DFT results

Task: estimate the r²SCAN+rVV10 result for the ligand transfer Cl* + CF3COOH → CF3COO* + HCl, which hands CF3COO to a top Mg atom (originally bonded to 5 Cl) on MgCl₂(101̄4) (1.56 nm^2 surface supercell).
Answer: r(O-Mg) at the TS, bond formed 2.05 Å, r(H-Cl) at the TS, bond formed 1.38 Å, r(H-O) at the TS, bond broken 1.49 Å, Cl-Mg distance at the transition state, a bond that the reaction breaks, shorter of two 2.63 Å, Cl–Mg distance at the saddle point, longer of two bonds broken by the reaction 3.01 Å and lower bound on the imaginary frequency of the transition state 84 cm⁻¹